First-principles data

At the r2SCAN+rVV10 level, anatase TiO2 co-doped with 1 Al on Ti and 1 Cl on O sites per 16 formula units (stress-free P1 structure, lowest-energy arrangement identified, parent anatase axes, a ≤ b) (remark: this method missed its lab check; the cell is polar, so this may be a frozen ferroelectric's response) shows a soft-mode frequency along the a axis of 274 cm-1, a b-axis soft-mode frequency of 46 cm-1, a soft TO mode frequency for E ∥ c of 46 cm-1, a soft-mode fraction of the ionic dielectric constant along a of 0.23, a relative contribution of the soft mode to the lattice dielectric constant along b of 0.23 and a c-axis soft-mode contribution normalized to the c-axis ionic dielectric constant of 0.15.
At the r²SCAN level, an O atom (bonded to 3 In and 1 Zn at 2.11 to 2.42 Å) in amorphous In-Ga-Zn oxide (In:Ga:Zn = 4:1:1) (defect-free, quenched sample 4) (remark: such values missed their lab check; a learned potential made the glass) shows a C_Q (e²qQ/h) of ¹⁷O of 4.49 MHz and a η_Q of 0.23.
At the r2SCAN with half a core hole level, an O atom (neighbours Ga at 1.91 Å (which has 4 O), Zn at 2.02 Å (4 O), In at 2.04 Å (5 O), In at 2.41 Å (6 O)) in amorphous InGaZnO4 (defect-free, quenched sample 3, 1 eV broadening, energy scale calibrated to ZnO's measured peak) (remark: not checked against measurements; a learned potential made the glass) shows an O K-edge XAS peak cross-section (1st of 4 peaks) of 0.89 Mb, a peak absorption cross section at the oxygen K edge (2nd peak out of 4) of 0.79 Mb, an absolute height of the 3rd of 4 oxygen K-edge absorption peaks of 0.99 Mb and a cross section at the 4th of 4 maxima in the O K-edge XANES of 1.10 Mb.
At the r²SCAN level, indium at an interstitial site (In_i) in alpha-aluminum(III) oxide (space group R-3c) (in the lowest-lying minimum on its diffusion path) (remark: not checked against measurements) shows a lowest eigenvalue of the elastic dipole tensor in charge state +3, with the Fermi level at the VBM (positive for lattice expansion) of 20.7 eV, an intermediate principal value of the elastic dipole tensor (positive = expansive) for charge state +3, Fermi level at the VBM of 26.1 eV and a highest elastic dipole principal value for the defect with charge +3, Fermi level at the top of the valence band (expansion positive) of 62.8 eV.
According to rev-vdW-DF2, MoNCl3* → MoCl3* + N* on the Mo/N-terminated β-Mo2N(001) surface (remark: this method puts whole depositions too far uphill) has a Δ_rE for separately adsorbed species of 0.42 eV.
At the ωB97M-V//r2SCAN+rVV10 level, the reaction Ni* + 2 Cl* + PF3(g) → Ni vacancy + NiCl2(PF3)(g) at a top Ni atom (originally bonded to 5 Cl) on NiCl2(10-14) (in-plane supercell area: 1.44 nm2) (remark: not checked against measurements; another spin state is close in energy) shows an overall reaction energy per removed atom of 3.01 eV.
At the HSE06 on r2SCAN geometries level, a Ga atom (bonded to 5 O at 1.83 to 2.05 Å) in amorphous In-Ga-O with In:Ga = 2:1 (quenched sample no. 1, free of defects) (remark: such values missed their lab check; a learned potential made the glass; the sign means little, as η is near 1) shows a ⁷¹Ga C_Q of 13.6 MHz.
At the vdW-DF2 level, MeNH2 adsorbed on bare Co(0001) (associative (non-dissociative) adsorption at 1.19 nm⁻²) (remark: the same calculation in r2SCAN+rVV10 missed its lab check) shows a binding energy to the surface (negative if bound) of -0.77 eV.
According to rev-vdW-DF2, the SiH2OC(CF3)(CHC(CF3)(O)) surface species on Ir(211) (remark: a pose with a barely broken bond is lower; some starts fell apart, so it may be short-lived) has a net QTAIM charge on the adsorbate of -0.13 e, a ΔΦ (after minus before adsorption) at one adsorbate per 1.82 nm² of 0.23 eV and a top harmonic vibrational frequency of the adsorbed species of 3062 cm-1.
According to transition-state theory on ωB97M-V//r2SCAN+rVV10, the reaction BuNH2 → C4H10N* + H* (by N-H scission, opening one of the surface's Si-N bonds; BuNH2 = butylamine) on amorphous Si3N4 with 4.3 NH2 and 4.3 NH per nm² (1.16 nm² cell, gas at 10 Pa) (remark: r2SCAN+rVV10 missed its lab check on sticking probabilities; its edge-sharing tetrahedra may be unusually reactive; one patch of a glass that a learned potential made; the product can fall back, so it assumes a further step that takes 1 s; the slab has a lower form; with estimated vibrations) has a log10 of the site-normalized net reaction rate in s⁻¹ at 150 °C, with competing channels neglected of -11.4, a log10 of the site-normalized net reaction rate in s⁻¹ at 250 °C, with competing channels neglected of -9.6, a log10 of the site-normalized net reaction rate in s⁻¹ at 350 °C, with competing channels neglected of -10.0 and a log10 of the site-normalized net reaction rate in s⁻¹ at 450 °C, with competing channels neglected of -10.6.
According to GGA-PBEsol, an O atom in an interstitial site of the asymmetric 86° (8 -9 1 5)/(4 -3 -1 -15) GB in hcp Ru (143 sites prescreened with a machine-learned potential, this one at rank 105 from the most stable, 0.97 solute atoms per square nanometre) (remark: not checked against measurements) has an energy of segregation from the most favorable bulk Ru site (negative for exothermic segregation) of -1.02 eV.
According to r2SCAN-D4//ωB97X-D3(BJ), the vapor-phase oxidative addition (OA) step Fe(CO)4 + H2 → FeH2(CO)4 (remark: the same calculation in ωB97M-V missed its lab check on activation energies) has a ΔH_TS (298 K, singlet, step 2 of 2, vs. separated reactants) of -71.3 kJ mol⁻¹.
According to HSE, B on Y's site in YAG (Y3Al5O12) (space group Ia-3d) (remark: a charge may not be stable) has a most positive stable charge of 3 e.
At the ωB97M-V//ωB97X-D3(BJ) level, the gas-phase dissociative ionization e⁻ + ZnMe(OSiMe3) → ZnMe + OSiMe3⁺ (rearranged) + 2 e⁻ (remark: not checked against measurements) shows a thermodynamic energy threshold E_thr at 0 K of 10.55 eV.
At the rev-vdW-DF2 level, Nb substitution at W paired with a neighbouring H adatom, free-standing 2D 2H-WS2 shows a stable charge state at midgap Fermi level of 0.00 e.
According to transition-state theory on rev-vdW-DF2//r2SCAN+rVV10, (cyclopentadienyl)trimethoxohafnium adsorbed on a full inhibitor layer of acetylacetone (enol) (bound by Hacac → C5H7O2* + ½ H2; 2.7 per nm²) on bare (110) face of tungsten (1.48 nm² periodic slab, gas held at 10 Pa) (remark: not checked against measurements; with estimated vibrations) has a log₁₀ of the equilibrium fractional surface coverage of the undissociated molecule at 250 °C, reactions excluded of -10.1.
According to binary-encounter-Bethe (BEB) theory on Hartree-Fock orbitals with an ωB97M-V threshold, gaseous Sc(OMe) (name: methoxoscandium) (remark: not checked against measurements; its ionization threshold is unsure; Hartree-Fock's electronic state may differ from DFT's) has a total electron-impact ionization cross section Q_ion(50 eV) of 9.41 Å², a total electron-impact ionization cross section Q_ion(70 eV) of 9.44 Å², a total electron-impact ionization cross section Q_ion(100 eV) of 8.90 Å², a total electron-impact ionization cross section Q_ion(200 eV) of 6.90 Å², a total electron-impact ionization cross section Q_ion(500 eV) of 4.02 Å² and a total electron-impact ionization cross section Q_ion(1000 eV) of 2.44 Å².
At the r²SCAN level, interstitial H at the perfect screw dislocation in Si (elemental silicon) (space group Fd-3m) (Burgers vector 1/2⟨110⟩, line along ⟨110⟩, core structure: glide set, reconstructed with a double period, one defect per 15.4 Å of line) shows a nearest-neighbor distance of H at the dislocation core, charge state +1 of 1.73 Å, a net atomic charge of H at the dislocation core from Löwdin population analysis, charge state +1 of -0.09 e, a distance from the dislocation core center to the most stable site, q = +1 of 0.6 Å and a percentage excess in Voronoi volume, in the pristine core, at its preferred site in charge state +1 of 2.9 %.
According to optB88-vdW//rev-vdW-DF2, the dissociation of adsorbed SiF3N(CH3)2 into adsorbed N(CH3)2 and SiF3 on the Si-terminated TaSi2(10-12) surface (remark: not checked against measurements) has a Δ_rE for separately adsorbed species of -0.61 eV.
According to r2SCAN-D4//PBE0-D3(BJ), the gas-phase reaction Zn(NMe2) → Zn + NMe2 (remark: not checked against measurements) has a DH_298 (bond dissociation enthalpy) of 50.5 kJ mol⁻¹.
According to r²SCAN, vacancy-trapped helium in Cu (copper) (space group Fm-3m) (He at a site neighboring 12 Cu) has a partial charge on helium from Bader analysis of -0.09 e and a Bader atomic volume of helium of 5.4 Å3.
According to ωB97M-V//ωB97X-D3(BJ), gaseous Hf(NEtMe)2 (name: bis(ethylmethylamido)hafnium) (remark: more diffuse functions might bind the anion more) has a Hf 5d character of the added electron's orbital in the geometry-optimised anion of 93 %, a residual weight of the relaxed anion's extra-electron orbital after projecting out the occupied free-atom shells of 5 % and an RMS orbital radius of the additional electron in the relaxed negative ion of 1.8 Å.
At the ωB97M-V/SMD//B3LYP-D4 level, the aqueous cleavage of the Si-O bond of Si(OH)3-OB(OH)2 (a cluster model of borosilicate glass) by water (3 further explicit waters, in pure water, associative path) (remark: this method missed its lab check; the change with temperature is unreliable) shows a Δ‡G at 80 °C (greatest increase from the reactants or any preceding local minimum) of 89.3 kJ mol⁻¹, a decadic logarithm of the Eyring–Polanyi rate per bond in s⁻¹ at 80 °C in neat water of -0.3, a Δ‡G at 160 °C (greatest increase from the reactants or any preceding local minimum) of 106.2 kJ mol⁻¹ and a decadic logarithm of the Eyring–Polanyi rate per bond in s⁻¹ at 160 °C in neat water of 0.1.
According to scalar-relativistic r2SCAN, an isolated neutral Sr–Ba atom pair (pair potential normalized to the Coulomb repulsion of the bare nuclei, lowest electronic state obtained) (remark: not checked against measurements) has a screening function Φ(R = 0.8 Å) of 0.0163, a screening function Φ(R = 0.9 Å) of 0.0119, a screening function Φ(R = 1 Å) of 0.00893, a screening function Φ(R = 1.1 Å) of 0.00683, a screening function Φ(R = 1.2 Å) of 0.00524 and a screening function Φ(R = 1.3 Å) of 0.00404.